interstitial O in amorphous In-Ga-Zn oxide (In:Ga:Zn = 2:1:3), at a site where it rests at charge 0 as a peroxide ion, with O bonded to Zn at 1.98 Å, Zn at 2.06 Å, Zn at 2.07 Å, and O bonded to Zn at 1.92 Å, In at 2.20 Å | r2SCAN meta-GGA (remark: a learned potential made the glass; not checked against measurements, and a related check on crystals missed; one site in one model) | (0/-2) thermodynamic transition level above the valence band edge: 0.46 eV
4H-SiC in P63mc, P on Si's site next to Ti on Si's site, in its lowest form at each charge | DD-r²SCAN (remark: not checked against measurements) | (+1/0) thermodynamic transition level above the valence band edge: 2.60 eV | ∂(ε(+1/0) − E_VBM)/∂P: 13 meV/GPa | rate of change with pressure of EC − ET for the (+1/0) level: -10 meV/GPa
hexagonal gallium nitride, Li_Ga-B_Ga pair, spin state with total moment 1 μB for defect charge +1 and 0 μB for defect charge 0, metastable form of the defect at charge +1 | r2SCAN meta-GGA (remark: the same atoms are lower as another defect; the spin is unsure; one charge would lose its carrier to a band; this method missed its lab check) | (+1/0) thermodynamic transition level above the valence band edge: -0.08 eV | (+1/0) thermodynamic transition level below the conduction band edge: 2.44 eV
beta-gallium oxide, Ge_Ga-C_O pair, lowest-energy configuration for each charge state | r2SCAN meta-GGA (remark: its two charges lie on unlike sites or axes; not checked against measurements) | (0/-1) thermodynamic transition level above the valence band edge: 2.68 eV | ∂(ε(0/-1) − E_VBM)/∂P: 28 meV/GPa | rate of change with pressure of EC − ET for the (0/-1) level: 17 meV/GPa
cubic scandium oxide in Ia3̄, N_O-F_O pair, lowest-energy configuration for each charge state | DD-r²SCAN (remark: not checked against measurements) | (0/-1) thermodynamic transition level above the valence band edge: 6.20 eV | ∂(ε(0/-1) − E_VBM)/∂P: 21 meV/GPa | rate of change with pressure of EC − ET for the (0/-1) level: -12 meV/GPa
rutile TiO2 in P42/mnm, Ir on Ti's site, net spin 2 μB at charge +3 and 3 μB at charge +2 | HSE06 hybrid DFT (remark: the spin is unsure; depends on the cell's size; the host itself traps this carrier about as well) | (+3/+2) thermodynamic transition level above the valence band edge: 0.41 eV | (+3/+2) thermodynamic transition level below the conduction band edge: 3.01 eV
ZnTe in F-43m, P on Te's site next to a vacancy of Zn, in its lowest form at each charge | r2SCAN meta-GGA (remark: the pair may not be bound; not checked against measurements) | (-1/-2) thermodynamic transition level above the valence band edge: 0.23 eV | ∂(ε(-1/-2) − E_VBM)/∂P: -84 meV/GPa | rate of change with pressure of EC − ET for the (-1/-2) level: 185 meV/GPa
Si2CN4 in Aea2, interstitial Cr | r²SCAN with HSE06 band edges (remark: a lower state may be missing; less sure for a partly filled d or f shell; the carriers may be the host's own; a charge may not be stable; the host's gap may be too narrow) | (-1/-2) thermodynamic transition level above the valence band edge: 4.54 eV | (-1/-2) thermodynamic transition level below the conduction band edge: 1.23 eV
monoclinic zirconia in P2₁/c, W_Zr center | HSE06 hybrid DFT (remark: spin-orbit coupling matters here, and is left out; less sure for a partly filled d or f shell; a charge may not be stable; the host's gap may be too narrow) | (-3/-4) thermodynamic transition level above the valence band edge: 5.23 eV | (-3/-4) thermodynamic transition level below the conduction band edge: 0.05 eV
cristobalite-like germanium diselenide in I4̄2d, B_Se center | HSE06 hybrid DFT (remark: a charge may not be stable; the host's gap may be too narrow) | (-1/-2) thermodynamic transition level above the valence band edge: 2.01 eV | (-1/-2) thermodynamic transition level below the conduction band edge: 0.44 eV | (-2/-3) thermodynamic transition level above the valence band edge: 2.07 eV | (-2/-3) thermodynamic transition level below the conduction band edge: 0.37 eV
α-quartz silica, Ga_Si-C_O pair, lowest-energy configuration for each charge state | HSE06 hybrid DFT (remark: the pair may not be bound; not checked against measurements) | (-1/-2) thermodynamic transition level above the valence band edge: 6.05 eV
Mg adatom defect in free-standing monolayer MoSe₂ (2H phase) | HSE06 hybrid DFT (remark: such values missed their lab check) | (+2/+1) thermodynamic transition level above the valence band edge: -0.42 eV | (+2/+1) thermodynamic transition level below the conduction band edge: 2.40 eV | ε(+2/+1) − E_vac: -6.14 eV | (+1/0) thermodynamic transition level above the valence band edge: 0.97 eV | (+1/0) thermodynamic transition level below the conduction band edge: 1.01 eV | ε(+1/0) − E_vac: -4.75 eV
InAl₃P₄ in P4̄3m, Mg_Al center, alloy with an ordered atomic arrangement | DD-RSH-CAM (remark: not converged with the cell's size; this method missed its lab check) | (0/-1) thermodynamic transition level above the valence band edge: 0.20 eV | (0/-1) thermodynamic transition level below the conduction band edge: 2.35 eV
cubic BAs in F-43m, Cu on B's site, net spin 1 μB at charge -1 and 0 μB at charge -2 | HISS (remark: this method missed its lab check) | (-1/-2) thermodynamic transition level above the valence band edge: 1.12 eV | (-1/-2) thermodynamic transition level below the conduction band edge: 1.03 eV
Lu_W defect in a free-standing 2H-WSe₂ monolayer | HSE06 hybrid DFT (remark: such values missed their lab check) | (-1/-2) thermodynamic transition level above the valence band edge: 1.79 eV | (-1/-2) thermodynamic transition level below the conduction band edge: 0.29 eV | ε(-1/-2) − E_vac: -3.69 eV
MgZn₇Se₈ in F4̄3m, Sb_Mg center, alloy with an ordered atomic arrangement | HSE06 hybrid DFT (remark: the host's gap may be too narrow) | (+2/+1) thermodynamic transition level above the valence band edge: 0.58 eV | (+2/+1) thermodynamic transition level below the conduction band edge: 1.92 eV | (+1/0) thermodynamic transition level above the valence band edge: 2.02 eV | (+1/0) thermodynamic transition level below the conduction band edge: 0.48 eV
rhombohedral yttrium oxyfluoride in R3̄m, Cd_Y center | DD-RSH-CAM (remark: the carriers may be the host's own; a charge may not be stable; the host's gap may be too wide; this method missed its lab check) | (-1/-3) thermodynamic transition level above the valence band edge: 7.43 eV | (-1/-3) thermodynamic transition level below the conduction band edge: 1.09 eV | (-3/-4) thermodynamic transition level above the valence band edge: 7.86 eV | (-3/-4) thermodynamic transition level below the conduction band edge: 0.66 eV
sphalerite-type cadmium telluride, C_Cd center | r²SCAN+rVV10 with HSE06 band edges (remark: spin-orbit coupling matters here, and is left out; a charge may not be stable) | (+2/+1) thermodynamic transition level above the valence band edge: 0.24 eV | (+2/+1) thermodynamic transition level below the conduction band edge: 1.34 eV
interstitial Co in amorphous Sc₂O₃, lowest-energy site per supercell, averaged over supercells | r2SCAN meta-GGA (remark: not checked against measurements; a learned potential made the glass) | (+3/+2) thermodynamic transition level above the valence band edge: 1.34 eV | (+2/+1) thermodynamic transition level above the valence band edge: 2.40 eV | (+1/0) thermodynamic transition level above the valence band edge: 3.34 eV | (0/-1) thermodynamic transition level above the valence band edge: 3.86 eV
α-tin monoxide, V_O center, total magnetic moment 1 μB for q = +1 and 0 μB for q = 0 | HISS (remark: one charge is never the lowest (negative U); this method missed its lab check) | (+1/0) thermodynamic transition level above the valence band edge: 0.29 eV | (+1/0) thermodynamic transition level below the conduction band edge: 0.65 eV
an extra Co atom in densified amorphous SiO2, mean over cells' lowest sites | r²SCAN+rVV10 on r²SCAN geometries (remark: not checked against measurements; the glass is a bond-switching model; charge or spin leaves the guest in some cells; inside a band) | (+3/+2) thermodynamic transition level above the valence band edge: -0.99 eV
Al₂SbAs in P4̄m2, Ruᵢ center, alloy with an ordered atomic arrangement | DD-RSH-CAM (remark: a lower state may be missing; spin-orbit coupling matters here, and is left out; less sure for a partly filled d or f shell; this method missed its lab check) | (+1/0) thermodynamic transition level above the valence band edge: 0.66 eV | (+1/0) thermodynamic transition level below the conduction band edge: 0.76 eV
an adatom of Ag on free-standing monolayer 1T-HfS2 | HSE06 hybrid DFT (remark: a shallow level, mostly set by the cell's size; depends on the cell's size; such values missed their lab check) | (+1/0) thermodynamic transition level above the valence band edge: 1.92 eV | (+1/0) thermodynamic transition level below the conduction band edge: 0.27 eV | ε(+1/0) − E_vac: -5.14 eV
HfZrO4 in Pc, Cr on Hf's site, net spin 2 μB at charge 0 and 3 μB at charge -1 | DD-r²SCAN | (0/-1) thermodynamic transition level above the valence band edge: 1.80 eV | (0/-1) thermodynamic transition level below the conduction band edge: 4.53 eV
zinc-blende ZnS, Sb_Zn center | HSE06 hybrid DFT (remark: a charge may not be stable; the host's gap may be too narrow) | (+3/+2) thermodynamic transition level above the valence band edge: 0.22 eV | (+3/+2) thermodynamic transition level below the conduction band edge: 3.16 eV
InGaZnO4 in P2/m, Hf on In's site next to interstitial F, with its cations ordered, on the In site with 6 O neighbours at a mean 2.19 Å, net spin 1 μB at charge +1 and 0 μB at charge 0, in a metastable form at charge +1 | HSE06 hybrid DFT | (+1/0) thermodynamic transition level above the valence band edge: 0.40 eV | (+1/0) thermodynamic transition level below the conduction band edge: 2.62 eV
tetragonal germanium dioxide, Cd_Ge center, lowest-energy configuration for each charge state | r2SCAN meta-GGA (remark: not checked against measurements) | (0/-1) thermodynamic transition level above the valence band edge: 0.17 eV | ∂(ε(0/-1) − E_VBM)/∂P: 21 meV/GPa | rate of change with pressure of EC − ET for the (0/-1) level: 30 meV/GPa
Ga₃AlP₄ in P4̄3m, La_Ga center, alloy with an ordered atomic arrangement | G0W0 from r²SCAN + r²SCAN relaxation energies (remark: not converged with the cell's size; less sure for a partly filled d or f shell; a charge may not be stable; not checked against measurements) | (+1/0) thermodynamic transition level above the valence band edge: -0.05 eV
GaAl₇N₈ in Cm, Re_Ga center, alloy with an ordered atomic arrangement | r²SCAN with HSE06 band edges (remark: spin-orbit coupling matters here, and is left out; less sure for a partly filled d or f shell; an unsure finite-size correction; the host's gap may be too narrow) | (+3/+2) thermodynamic transition level above the valence band edge: 0.61 eV | (+3/+2) thermodynamic transition level below the conduction band edge: 4.61 eV
stibnite antimony trisulfide in Pnma, Cr_Sb center, at the 4c position, 5 × S at ⟨d⟩ = 2.70 Å | DD-RSH-CAM (remark: less sure for a partly filled d or f shell; a charge may not be stable; this method missed its lab check) | (-1/-2) thermodynamic transition level above the valence band edge: 1.55 eV | (-1/-2) thermodynamic transition level below the conduction band edge: 0.26 eV | (-2/-3) thermodynamic transition level above the valence band edge: 1.56 eV | (-2/-3) thermodynamic transition level below the conduction band edge: 0.26 eV
Mo-site Nb paired with a neighbouring S vacancy in free-standing ML 2H-MoS₂ | dielectric-dependent range-separated hybrid r²SCAN (remark: a charge is only barely stable; such values missed their lab check) | (+1/0) thermodynamic transition level above the valence band edge: 0.12 eV | (+1/0) thermodynamic transition level below the conduction band edge: 2.64 eV | ε(+1/0) − E_vac: -6.54 eV
magnesium oxide in Fm3̄m, V_Mg center, total magnetic moment 1 μB for q = -1 and 0 μB for q = -2 | HSE06 hybrid DFT | (-1/-2) thermodynamic transition level above the valence band edge: 1.06 eV | (-1/-2) thermodynamic transition level below the conduction band edge: 5.48 eV